MoSi<sub>2</sub> (C11b) (211) twin boundary with S on Mo sites, area per solute atom of 0.85 nm² by r2SCAN meta-GGA (remark: not checked against measurements; the solute relaxes over 1 Å off that site) -> minimum segregation energy over all sites, relative to a substitutional site in bulk MoSi<sub>2</sub> (negative if bound) -2.40 eV